{"formula": "ordered Hg0.5Zn0.5S", "sg": "#31", "xc": "LDA", "mean electron mass [electron masses]": 0.05}
{"formula": "V3Pd4", "sg": "#191", "case": "neutral O_{i}, Pd-rich limit, 28-atom supercell", "xc": "PBEsol", "defect formation energy [eV]": -1.9}